First-principles data

Crystal & Symmetry & System & Method & Remark & Result & experimental value \\
\hline
ordered Ta2Si0.25Ge0.75 & No. 89 & - & DFT-r2SCAN & - & formation energy per atom -0.4 eV atom⁻¹ & - \\
Y4AsN3 & No. 221 & - & DFT-HSE06 & - & formation energy per atom -1.4 eV atom⁻¹ & - \\
AsSeBr & No. 11 & - & r²SCAN+D3(BJ) & - & formation energy per atom -0.4 eV atom⁻¹ & - \\
CaAu2AlS4 & No. 121 & - & DFT-PBEsol & without LO-TO splitting & highest Γ-point phonon frequency 430 cm^-1 & - \\
Pd3In & No. 194 & - & DFT-PBEsol & without LO-TO splitting & highest Γ-point phonon frequency 213 cm^-1 & - \\
BaSr2Cd & No. 139 & - & DFT-HSE06 & - & C33 22.44 GPa; C44 10.47 GPa; VRH Poisson's ratio 0.222; longitudinal acoustic velocity (polycrystalline average) 2.724 km s⁻¹; transverse wave speed cT in a polycrystalline solid 1.627 km s⁻¹; Debye temperature ΘD from the average sound velocity 147.8 K & - \\
Sr3SiO & Imma & - & r²SCAN+D3(BJ) & doubtful: it includes the strain energy of another functional's geometry & formation energy per atom -1.5 eV atom⁻¹ & - \\
zinc-blende HgSe & F-43m & -2% biaxial strain in the (110) plane & TPSSh & - & calculated electronic band gap 0.2 eV & unstrained HgSe (F-43m): band gap = 0.0 eV (zero-gap material) \\